{"compound": "unsupported (101) nanosheet comprising 2 cationic layers of t-Hf₀.₅Zr₀.₅O₂ (P42/nmc)", "system": "indexed on a 3.6 × 3.6 × 5.2 Å cell, Hf and Zr in alternate planes, in-plane lattice relaxed, with areas as cut, bare", "method": "one-shot HSE06 on r2SCAN+rVV10 orbitals and geometries", "remark": "not checked against measurements; the film left that phase as it relaxed, and what it became depends on the search; the k-mesh can miss a band edge", "ionisation energy (mean of both faces) [eV]": 8.52, "electron affinity (mean of both faces) [eV]": 2.62, "theoretical band gap (counting any surface states) [eV]": 5.9}
{"compound": "Pca2_1 HfO₂ (011) slab in vacuum (8 cation layers)", "system": "polar axis c, with 1 × (O²⁻ added on the positive face and O²⁻ taken off on the negative face) per 37 Å² cell", "method": "one-shot HSE06 on r2SCAN+rVV10 orbitals and geometries", "remark": "this method missed its lab check; it may have no barrier to the lower form; only metastable; the k-mesh can miss a band edge", "ionisation energy (from the bulk band edge, polarization's positive face) [eV]": 8.12, "ionisation energy (from the bulk band edge, polarization's negative face) [eV]": 6.44}
{"compound": "unsupported (101) nanosheet comprising 2 cationic layers of t-ZrO₂ (P42/nmc)", "system": "orientation given for a 3.6 × 3.6 × 5.2 Å bulk cell, top and bottom each with 4 × (O exchanged for 2 F) per 45 Å²", "method": "HSE06 on r2SCAN+rVV10 geometries", "remark": "not checked against measurements; the film left that phase as it relaxed, and what it became depends on the search; the phase may yet survive in DFT; the k-mesh can miss a band edge", "ionisation energy (mean of both faces) [eV]": 10.64, "electron affinity (mean of both faces) [eV]": 4.30, "theoretical band gap (counting any surface states) [eV]": 6.3}